Computed values

When cubic Ti6RhNi (space group No. 200) is calculated with r2SCAN, the ρ is 6.115 g/cc, the average nearest-neighbor distance ⟨dNN⟩ is 2.507 Å, the cell length a is 4.958 Å and the average distance from the Ti site to its 14 nearest neighbors is 2.881 Å.
We ran r2SCAN on Mg3CdS4 (space group P-43m) (-1.5% uniaxial strain along [001]) and found that its ρ is 2.807 g/cc, its average nearest-neighbor distance ⟨dNN⟩ is 2.459 Å, its minimum first-shell distance around Mg is 2.447 Å, its longest Mg bond length in the first coordination shell is 2.447 Å and its average Poisson strain is 0.628 %.
When cubic MnF3 (space group No. 221) is calculated with r2SCAN, the ρ is 3.321 g/cc, the average nearest-neighbor distance ⟨dNN⟩ is 1.913 Å, the cell length a is 3.825 Å and the average distance from the Mn site to its 6 nearest neighbors is 1.913 Å. Experimentally, MnF3 (triclinic, distorted rhombohedral, P-1) has a density of 3.66 g/cm³ (powder, X-ray diffraction).
We ran r2SCAN on orthorhombic ordered LaTa0.5Nb1.5Ir2 (space group No. 21) and found that its ρ is 11.76 g/cc, its average nearest-neighbor distance ⟨dNN⟩ is 2.754 Å, its cell length a is 6.342 Å, its b-axis lattice constant is 10.59 Å, its c-axis lattice parameter is 6.332 Å and its mean bond length at the Ta site for 4-fold coordination is 2.581 Å.
When La2Ag3AuSi4 (space group C222) is calculated with r2SCAN, the ρ is 7.680 g/cc, the average nearest-neighbor distance ⟨dNN⟩ is 2.632 Å, the cell length a is 6.123 Å, the b-axis lattice constant is 10.55 Å, the c-axis lattice parameter is 6.097 Å and the mean bond length at the Ag site for 4-fold coordination is 2.615 Å.
When tetragonal PtSiP2 (space group No. 115) is calculated with r2SCAN, the ρ is 6.484 g/cc, the average nearest-neighbor distance ⟨dNN⟩ is 2.279 Å, the cell length a is 3.559 Å, the c-axis lattice parameter is 5.764 Å and the average distance from the Pt site to its 4 nearest neighbors is 2.312 Å.
We ran HSE06 on monoclinic InGaAl4N3P3 (space group No. 8) and found that its ρ is 3.757 g/cc, its average nearest-neighbor distance ⟨dNN⟩ is 2.044 Å, its cell length a is 18.52 Å, its b-axis lattice constant is 3.549 Å, its c-axis lattice parameter is 5.749 Å and its conventional unit cell angle β is 90.09 degrees.
We ran r2SCAN on cubic HfTa2O7 (space group No. 205) and found that its ρ is 5.566 g/cc, its average nearest-neighbor distance ⟨dNN⟩ is 1.857 Å, its cell length a is 9.199 Å and its average distance from the Ta site to its 4 nearest neighbors is 1.845 Å.
When hexagonal Ir6Ge2Si (space group No. 174) is calculated with PBEsol, the ρ is 16.96 g/cc, the average nearest-neighbor distance ⟨dNN⟩ is 2.424 Å, the cell length a is 6.308 Å, the c-axis lattice parameter is 3.768 Å and the mean first-shell distance ⟨R⟩ for the Ir site is 2.684 Å.
When tetragonal Cs4KCuO2S (space group No. 123) is calculated with r2SCAN, the ρ is 3.834 g/cc, the average nearest-neighbor distance ⟨dNN⟩ is 2.609 Å, the cell length a is 5.894 Å, the c-axis lattice parameter is 8.705 Å and the average distance from the S site to its 12 nearest neighbors is 3.841 Å.
We ran r2SCAN on monoclinic ordered Sc2P0.5As0.5Bi (space group No. 10) and found that its ρ is 6.326 g/cc, its average nearest-neighbor distance ⟨dNN⟩ is 2.779 Å, its cell length a is 6.886 Å, its b-axis lattice constant is 3.976 Å, its c-axis lattice parameter is 7.126 Å and its conventional unit cell angle β is 108.8 degrees.
We ran r2SCAN on rhombohedral Nb2IrCo3 (space group No. 166) and found that its ρ is 11.54 g/cc, its average nearest-neighbor distance ⟨dNN⟩ is 2.528 Å, its cell length a is 4.759 Å, its c-axis lattice parameter is 12.20 Å and its average distance from the Nb site to its 16 nearest neighbors is 2.867 Å.
We ran r2SCAN on NbCu5 (space group Cmmm) and found that its ρ is 8.956 g/cc, its average nearest-neighbor distance ⟨dNN⟩ is 2.519 Å, its cell length a is 4.323 Å, its b-axis lattice constant is 8.109 Å, its c-axis lattice parameter is 4.344 Å and its average distance from the Cu site to its 12 nearest neighbors is 2.662 Å.
When BaSr3Mg2As4 (space group Cm) is calculated with r2SCAN, the ρ is 4.157 g/cc, the average nearest-neighbor distance ⟨dNN⟩ is 2.869 Å, the cell length a is 16.71 Å, the b-axis lattice constant is 4.467 Å, the c-axis lattice parameter is 8.011 Å and the conventional unit cell angle β is 90.72 degrees.
When hexagonal Sr3AlPO3 (space group No. 194) is calculated with r2SCAN, the ρ is 3.540 g/cc, the average nearest-neighbor distance ⟨dNN⟩ is 2.187 Å, the cell length a is 5.684 Å, the c-axis lattice parameter is 12.37 Å and the average distance from the Al site to its 3 nearest neighbors is 1.673 Å.
When monoclinic Co2P2O7 (space group No. 12) is calculated with HSE06, the ρ is 4.045 g/cc, the average nearest-neighbor distance ⟨dNN⟩ is 1.625 Å, the cell length a is 6.534 Å, the b-axis lattice constant is 8.397 Å, the c-axis lattice parameter is 4.488 Å and the conventional unit cell angle β is 103.3 degrees.
When tetragonal Nb3Ru4Al (space group No. 139) is calculated with r2SCAN, the ρ is 9.744 g/cc, the average nearest-neighbor distance ⟨dNN⟩ is 2.670 Å, the cell length a is 4.356 Å, the c-axis lattice parameter is 12.75 Å and the average distance from the Al site to its 14 nearest neighbors is 2.846 Å.
We ran r2SCAN on rhombohedral GaRhF6 (space group No. 148) and found that its ρ is 5.130 g/cc, its average nearest-neighbor distance ⟨dNN⟩ is 1.904 Å, its cell length a is 4.899 Å, its c-axis lattice parameter is 13.39 Å and its average distance from the Ga site to its 6 nearest neighbors is 1.892 Å.
We ran r2SCAN on hexagonal Ti4GePN2 (space group No. 187) and found that its ρ is 5.377 g/cc, its average nearest-neighbor distance ⟨dNN⟩ is 2.230 Å, its cell length a is 3.095 Å, its c-axis lattice parameter is 12.03 Å and its average distance from the Ti site to its 3 nearest neighbors is 2.113 Å.
When trigonal Cd3Cu3S2Se4 (space group No. 164) is calculated with PBEsol, the ρ is 6.886 g/cc, the average nearest-neighbor distance ⟨dNN⟩ is 2.579 Å, the cell length a is 3.728 Å, the c-axis lattice parameter is 18.19 Å and the average distance from the Cu site to its 6 nearest neighbors is 2.549 Å.
When monoclinic ordered Ba5Sb0.5P3.5 (space group No. 5) is calculated with r2SCAN, the ρ is 4.638 g/cc, the average nearest-neighbor distance ⟨dNN⟩ is 3.038 Å, the cell length a is 8.506 Å, the b-axis lattice constant is 16.82 Å, the c-axis lattice parameter is 8.572 Å and the conventional unit cell angle β is 91.08 degrees.
When Cu3AuSn2 (space group P-3m1) is calculated with r2SCAN, the ρ is 10.48 g/cc, the average nearest-neighbor distance ⟨dNN⟩ is 2.707 Å, the cell length a is 4.574 Å, the c-axis lattice parameter is 5.464 Å and the mean first-shell distance ⟨R⟩ for the Cu site is 2.905 Å.
When FeNi5 (space group Cmmm) is calculated with r2SCAN, the ρ is 9.017 g/cc, the average nearest-neighbor distance ⟨dNN⟩ is 2.458 Å, the cell length a is 3.505 Å, the b-axis lattice constant is 10.45 Å, the c-axis lattice parameter is 3.512 Å and the average distance from the Fe site to its 12 nearest neighbors is 2.473 Å.
When SnH (space group R-3m) is calculated with r²SCAN+D3(BJ), the ρ is 5.073 g/cc, the average nearest-neighbor distance ⟨dNN⟩ is 1.729 Å, the cell length a is 4.726 Å, the c-axis lattice parameter is 12.15 Å and the mean first-shell distance ⟨R⟩ for the Sn site is 1.729 Å.